{"formula": "the reaction AlCl* + H* → Al* + HCl* on Al/Co-terminated CoAl(110)", "xc": "harmonic transition-state theory on rev-vdW-DF2", "remark": "this method missed its lab check on barriers; no saddle was found on the path", "lg(kf/s⁻¹) at 200 °C, site-normalised, unit coverages": -13.1, "lg(kf/s⁻¹) at 300 °C, site-normalised, unit coverages": -8.2, "lg(kf/s⁻¹) at 400 °C, site-normalised, unit coverages": -4.8}
{"formula": "reaction CH3N(C)CH2CCH2* + O* → CH3N(C)CH2CCH* + OH* on the Ni(111) surface", "xc": "harmonic transition-state theory on r2SCAN+rVV10//rev-vdW-DF2", "remark": "the same calculation in rev-vdW-DF2 missed its lab check on barriers", "lg(kf/s⁻¹) at 200 °C, site-normalised, unit coverages": 4.9, "lg(kf/s⁻¹) at 300 °C, site-normalised, unit coverages": 6.3, "lg(kf/s⁻¹) at 400 °C, site-normalised, unit coverages": 7.4, "log10 of the reverse rate constant in s⁻¹ at 300 °C, per site at unit coverages": -0.1}
{"formula": "reaction CpH* → (Cp)* + H* on Mo/N-terminated β-Mo2N(001)", "xc": "harmonic transition-state theory on optB88-vdW//rev-vdW-DF2", "remark": "the same calculation in rev-vdW-DF2 missed its lab check on barriers", "log10(k1/s⁻¹), forward step, T = 200 °C": 2.6, "log10(k1/s⁻¹), forward step, T = 300 °C": 4.6, "log10(k1/s⁻¹), forward step, T = 400 °C": 6.0, "log10 of the reverse rate constant in s⁻¹ at 300 °C, per site at unit coverages": 3.7, "log10 of the reactive sticking probability at 300 °C": 0.0}
{"formula": "dissociation step *CH3NC → *CH3N + *C on the (321) facet of Mo", "xc": "harmonic transition-state theory on RPBE//rev-vdW-DF2", "log10(k1/s⁻¹), forward step, T = 200 °C": 4.5, "log10(k1/s⁻¹), forward step, T = 300 °C": 6.0, "log10(k1/s⁻¹), forward step, T = 400 °C": 7.1, "log10 of the reverse rate constant in s⁻¹ at 300 °C, per site at unit coverages": 0.2}
{"formula": "the reaction CHCHCHCC* → C2H2* + CHCC* on Si-terminated NbSi2(10-12)", "xc": "harmonic transition-state theory on r2SCAN+rVV10//rev-vdW-DF2", "remark": "the same calculation in rev-vdW-DF2 missed its lab check on barriers; the barrier may be far too high, as the path may not begin at the reactant's lowest pose", "log10(k1/s⁻¹), forward step, T = 200 °C": -4.7, "log10(k1/s⁻¹), forward step, T = 300 °C": -1.5, "log10(k1/s⁻¹), forward step, T = 400 °C": 0.8}
{"formula": "dissociation of adsorbed CCHCHCHCC into adsorbed CHCHCHC and C2 on the Al-terminated RuAl(100) surface", "xc": "harmonic transition-state theory on RPBE//rev-vdW-DF2", "log10(k1/s⁻¹), forward step, T = 200 °C": 5.9, "log10(k1/s⁻¹), forward step, T = 300 °C": 7.3, "log10(k1/s⁻¹), forward step, T = 400 °C": 8.3, "log10 of the reverse rate constant in s⁻¹ at 300 °C, per site at unit coverages": 8.8}
{"formula": "AlCl4* → AlCl3* + Cl* on the Al-terminated Al3Ti(110) surface", "xc": "harmonic transition-state theory on rev-vdW-DF2", "remark": "this method missed its lab check on barriers", "log10(k1/s⁻¹), forward step, T = 200 °C": 12.2, "log10(k1/s⁻¹), forward step, T = 300 °C": 12.2, "log10(k1/s⁻¹), forward step, T = 400 °C": 12.2, "log10 of the reverse rate constant in s⁻¹ at 300 °C, per site at unit coverages": 8.9}
{"formula": "surface reaction CH3CHCHC_ads → CH3CCHC_ads + H_ads on single-crystal Ru(10-15)", "xc": "harmonic transition-state theory on r2SCAN+rVV10//rev-vdW-DF2", "remark": "the same calculation in rev-vdW-DF2 missed its lab check on barriers", "log10(k1/s⁻¹), forward step, T = 200 °C": 11.5, "log10(k1/s⁻¹), forward step, T = 300 °C": 11.8, "log10(k1/s⁻¹), forward step, T = 400 °C": 12.0, "log10 of the reverse rate constant in s⁻¹ at 300 °C, per site at unit coverages": 6.8}
{"formula": "reaction of adsorbed Zn(C2H5) with adsorbed H to form adsorbed Zn and adsorbed C2H6 on Co(0001)", "xc": "harmonic transition-state theory on r2SCAN+rVV10//rev-vdW-DF2", "remark": "the same calculation in rev-vdW-DF2 missed its lab check on barriers", "lg(kf/s⁻¹) at 200 °C, site-normalised, unit coverages": -3.7, "lg(kf/s⁻¹) at 300 °C, site-normalised, unit coverages": -0.7, "lg(kf/s⁻¹) at 400 °C, site-normalised, unit coverages": 1.3, "log10 of the reverse rate constant in s⁻¹ at 300 °C, per site at unit coverages": 0.0}
{"formula": "AlCl* dissociation to Al* and Cl* on the Rh(211) surface", "xc": "harmonic transition-state theory on optB88-vdW//rev-vdW-DF2", "remark": "the same calculation in rev-vdW-DF2 missed its lab check on barriers", "log10(k1/s⁻¹), forward step, T = 200 °C": 7.5, "log10(k1/s⁻¹), forward step, T = 300 °C": 8.3, "log10(k1/s⁻¹), forward step, T = 400 °C": 8.9, "log10 of the reverse rate constant in s⁻¹ at 300 °C, per site at unit coverages": 8.6, "log10 of the reactive sticking probability at 300 °C": 0.0}
{"formula": "dissociation of adsorbed SiCl3CH3 into adsorbed CH3 and SiCl3 on the Si-terminated NiSi2(111) surface", "xc": "harmonic transition-state theory on rev-vdW-DF2", "remark": "this method missed its lab check on barriers", "log10(k1/s⁻¹), forward step, T = 200 °C": -6.1, "log10(k1/s⁻¹), forward step, T = 300 °C": -2.8, "log10(k1/s⁻¹), forward step, T = 400 °C": -0.4, "log10 of the reverse rate constant in s⁻¹ at 300 °C, per site at unit coverages": -9.2, "log10 of the reactive sticking probability at 300 °C": -15.7}
{"formula": "MoF6* + H* -> MoF5* + HF* step on the Si-terminated Mo5Si3(110) slab", "xc": "harmonic transition-state theory on r2SCAN+rVV10//rev-vdW-DF2", "remark": "the same calculation in rev-vdW-DF2 missed its lab check on barriers; a much lower path may exist; DFT didn't follow the whole path", "lg(kf/s⁻¹) at 200 °C, site-normalised, unit coverages": -9.2, "lg(kf/s⁻¹) at 300 °C, site-normalised, unit coverages": -5.4, "lg(kf/s⁻¹) at 400 °C, site-normalised, unit coverages": -2.7, "log10 of the reverse rate constant in s⁻¹ at 300 °C, per site at unit coverages": -1.1}
{"formula": "dissociation of adsorbed Al(CH3CH(CH2)CH3)3Br into adsorbed Al(CH3CH(CH2)CH3)3 and Br on Al-terminated Al3Ta(110)", "xc": "harmonic transition-state theory on optB88-vdW//rev-vdW-DF2", "remark": "the same calculation in rev-vdW-DF2 missed its lab check on barriers", "log10(k1/s⁻¹), forward step, T = 200 °C": 7.9, "log10(k1/s⁻¹), forward step, T = 300 °C": 8.8, "log10(k1/s⁻¹), forward step, T = 400 °C": 9.3, "log10 of the reverse rate constant in s⁻¹ at 300 °C, per site at unit coverages": 10.3}
{"formula": "the reaction CHCHCHCHC* + O* → CCHCHCHC* + OH* on Ir(111)", "xc": "harmonic transition-state theory on r2SCAN+rVV10//rev-vdW-DF2", "remark": "the same calculation in rev-vdW-DF2 missed its lab check on barriers; a much lower path may exist", "lg(kf/s⁻¹) at 200 °C, site-normalised, unit coverages": -2.7, "lg(kf/s⁻¹) at 300 °C, site-normalised, unit coverages": 0.1, "lg(kf/s⁻¹) at 400 °C, site-normalised, unit coverages": 2.1, "log10 of the reverse rate constant in s⁻¹ at 300 °C, per site at unit coverages": -0.5}
{"formula": "dissociation of adsorbed C2H5 into adsorbed C2H4 and H on the Co/Si-terminated CoSi(100) surface", "xc": "harmonic transition-state theory on r2SCAN+rVV10//rev-vdW-DF2", "remark": "the same calculation in rev-vdW-DF2 missed its lab check on barriers; the slab's lower magnetic state isn't used", "log10(k1/s⁻¹), forward step, T = 200 °C": 6.6, "log10(k1/s⁻¹), forward step, T = 300 °C": 7.7, "log10(k1/s⁻¹), forward step, T = 400 °C": 8.5, "log10 of the reverse rate constant in s⁻¹ at 300 °C, per site at unit coverages": 7.7}
{"formula": "CH3NCH_ads → CH2NCH_ads + H_ads on aluminum-terminated theta-phase CuAl2(001)", "xc": "harmonic transition-state theory on r2SCAN+rVV10//rev-vdW-DF2", "remark": "the same calculation in rev-vdW-DF2 missed its lab check on barriers", "log10(k1/s⁻¹), forward step, T = 200 °C": 3.3, "log10(k1/s⁻¹), forward step, T = 300 °C": 4.9, "log10(k1/s⁻¹), forward step, T = 400 °C": 6.0, "log10 of the reverse rate constant in s⁻¹ at 300 °C, per site at unit coverages": 7.7}
{"formula": "reaction (EtCp)* → cyclo[C(CHCH3)CHCHCHCH]* + H* on Al/Ni-terminated NiAl(110)", "xc": "harmonic transition-state theory on RPBE//rev-vdW-DF2", "log10(k1/s⁻¹), forward step, T = 200 °C": 4.4, "log10(k1/s⁻¹), forward step, T = 300 °C": 5.9, "log10(k1/s⁻¹), forward step, T = 400 °C": 6.9, "log10 of the reverse rate constant in s⁻¹ at 300 °C, per site at unit coverages": 8.9}
{"formula": "the reaction Ta(CH3)* + H* → Ta* + CH4* on N-terminated ε-TaN(10-11)", "xc": "harmonic transition-state theory on RPBE//rev-vdW-DF2", "remark": "the saddle is only one stage's, and another may be higher; DFT didn't follow the whole path", "lg(kf/s⁻¹) at 200 °C, site-normalised, unit coverages": -3.0, "lg(kf/s⁻¹) at 300 °C, site-normalised, unit coverages": 0.0, "lg(kf/s⁻¹) at 400 °C, site-normalised, unit coverages": 2.0, "log10 of the reverse rate constant in s⁻¹ at 300 °C, per site at unit coverages": 13.0}
{"formula": "dissociation of adsorbed CH3C(CH2)CH2 into adsorbed CH3C(CH)CH2 and H on the Al/Rh-terminated RhAl(110) surface", "xc": "harmonic transition-state theory on RPBE//rev-vdW-DF2", "log10(k1/s⁻¹), forward step, T = 200 °C": 4.6, "log10(k1/s⁻¹), forward step, T = 300 °C": 6.1, "log10(k1/s⁻¹), forward step, T = 400 °C": 7.1, "log10 of the reverse rate constant in s⁻¹ at 300 °C, per site at unit coverages": 8.3}
{"formula": "elementary step Ti(CH3)2* → Ti(CH2)(CH3)* + H* over the silicon-terminated (021) facet of C49-phase TiSi2 (axis convention a < c < b)", "xc": "harmonic transition-state theory on rev-vdW-DF2", "remark": "this method missed its lab check on barriers; a bond is so stretched that an adsorbate may be little more than its pieces; the barrier may be far too high, as the path may not begin at the reactant's lowest pose", "log10(k1/s⁻¹), forward step, T = 200 °C": 7.3, "log10(k1/s⁻¹), forward step, T = 300 °C": 8.3, "log10(k1/s⁻¹), forward step, T = 400 °C": 9.1}
{"formula": "reaction Ti(NH3)Cp2* → Ti(NH3)(Cp)* + (Cp)* on N/Ti-terminated TiN(100)", "xc": "harmonic transition-state theory on rev-vdW-DF2", "remark": "this method missed its lab check on barriers; DFT didn't follow the whole path", "log10(k1/s⁻¹), forward step, T = 200 °C": 9.0, "log10(k1/s⁻¹), forward step, T = 300 °C": 9.7, "log10(k1/s⁻¹), forward step, T = 400 °C": 10.3, "log10 of the reverse rate constant in s⁻¹ at 300 °C, per site at unit coverages": 8.1}
{"formula": "conversion of adsorbed MoI4 and adsorbed SiH3 into adsorbed MoI3 and adsorbed SiH3I on Si-terminated tetragonal MoSi2(112)", "xc": "harmonic transition-state theory on r2SCAN+rVV10//rev-vdW-DF2", "remark": "the same calculation in rev-vdW-DF2 missed its lab check on barriers; a lower path, on which other bonds change too, may exist; no saddle, as the path falls straight to the products; further bonds break past the saddle", "lg(kf/s⁻¹) at 200 °C, site-normalised, unit coverages": 6.6, "lg(kf/s⁻¹) at 300 °C, site-normalised, unit coverages": 7.3, "lg(kf/s⁻¹) at 400 °C, site-normalised, unit coverages": 7.8, "log10 of the reverse rate constant in s⁻¹ at 300 °C, per site at unit coverages": 2.2}
{"formula": "SiCl2N(C(CH3)(NCH3))(CH3)* → Me-amd* + SiCl2* on the Ru/Si-terminated (110) surface of CsCl-type RuSi", "case": "Me-amd: N,N'-dimethylacetamidinate", "xc": "harmonic transition-state theory on r2SCAN+rVV10//rev-vdW-DF2", "remark": "the same calculation in rev-vdW-DF2 missed its lab check on barriers", "log10(k1/s⁻¹), forward step, T = 200 °C": 7.6, "log10(k1/s⁻¹), forward step, T = 300 °C": 8.5, "log10(k1/s⁻¹), forward step, T = 400 °C": 9.1}
{"formula": "splitting of surface-bound SiI3N(C(CH3)(NCH3))(CH3) into surface-bound SiI2N(C(CH3)(NCH3))(CH3) and one I adatom on the CoSi2(111) slab terminated by silicon", "xc": "harmonic transition-state theory on r2SCAN+rVV10//rev-vdW-DF2", "remark": "the same calculation in rev-vdW-DF2 missed its lab check on barriers; a lower, chelated state may have been missed", "log10(k1/s⁻¹), forward step, T = 200 °C": 9.0, "log10(k1/s⁻¹), forward step, T = 300 °C": 9.7, "log10(k1/s⁻¹), forward step, T = 400 °C": 10.1}
{"formula": "reaction SiH2SiH2* → 2 SiH2* on Ni-terminated δ-Ni2Si(100) (axes b < a < c)", "xc": "harmonic transition-state theory on RPBE//rev-vdW-DF2", "log10(k1/s⁻¹), forward step, T = 200 °C": 7.0, "log10(k1/s⁻¹), forward step, T = 300 °C": 8.0, "log10(k1/s⁻¹), forward step, T = 400 °C": 8.8, "log10 of the reverse rate constant in s⁻¹ at 300 °C, per site at unit coverages": 9.0}
{"formula": "the reaction HCOOH* + Cl* → HCOO* + HCl* on W(110)", "xc": "harmonic transition-state theory on optB88-vdW//rev-vdW-DF2", "remark": "the same calculation in rev-vdW-DF2 missed its lab check on barriers; a lower path, on which other bonds change too, may exist", "lg(kf/s⁻¹) at 200 °C, site-normalised, unit coverages": -0.6, "lg(kf/s⁻¹) at 300 °C, site-normalised, unit coverages": 1.9, "lg(kf/s⁻¹) at 400 °C, site-normalised, unit coverages": 3.7, "log10 of the reverse rate constant in s⁻¹ at 300 °C, per site at unit coverages": 10.4}
{"formula": "the reaction Rh(acac)2* → Rh(CH3C(O)CHC(CH2)O)(acac)* + H* on Si-terminated MnP-type RhSi(011) (axes b < a < c)", "case": "acac: acetylacetonate", "xc": "harmonic transition-state theory on RPBE//rev-vdW-DF2", "log10(k1/s⁻¹), forward step, T = 200 °C": 3.0, "log10(k1/s⁻¹), forward step, T = 300 °C": 4.5, "log10(k1/s⁻¹), forward step, T = 400 °C": 5.6, "log10 of the reverse rate constant in s⁻¹ at 300 °C, per site at unit coverages": 9.0}
{"formula": "surface reaction CHCOH_ads → CHCO_ads + H_ads on single-crystal Cu(111)", "xc": "harmonic transition-state theory on optB88-vdW//rev-vdW-DF2", "remark": "the same calculation in rev-vdW-DF2 missed its lab check on barriers; a much lower path may exist", "log10(k1/s⁻¹), forward step, T = 200 °C": 3.0, "log10(k1/s⁻¹), forward step, T = 300 °C": 5.0, "log10(k1/s⁻¹), forward step, T = 400 °C": 6.4, "log10 of the reverse rate constant in s⁻¹ at 300 °C, per site at unit coverages": 0.7, "log10 of the reactive sticking probability at 300 °C": 0.0}
{"formula": "scission of AlH2F* into AlHF* and H* on γ-TiAl(110) terminated by Al", "xc": "harmonic transition-state theory on rev-vdW-DF2", "remark": "this method missed its lab check on barriers; a bond is so stretched that an adsorbate may be little more than its pieces", "log10(k1/s⁻¹), forward step, T = 200 °C": 12.1, "log10(k1/s⁻¹), forward step, T = 300 °C": 12.3, "log10(k1/s⁻¹), forward step, T = 400 °C": 12.5}